Computed values

MgPb3S2Se2 [R-3m] by SevenNet-l3i5 (machine-learned potential) (remark: without LO-TO splitting) -> highest zone-center phonon frequency 242 cm⁻¹